Calculations on the reaction GeH3SiH3(g) → GeH2SiH3* + H* (dissociative adsorption) at facing atoms of two dimer rows (bare Si and bare Si) on adsorbate-free Si(001)-(2 × 1) (2.36 nm² supercell) with r2SCAN+rVV10 (remark: a state with two lone dangling bonds may have a lower, spin-polarized form) yield an outward dipole moment change of the cell, from the pre-step surface to the adsorbed products of 0.43 e Å.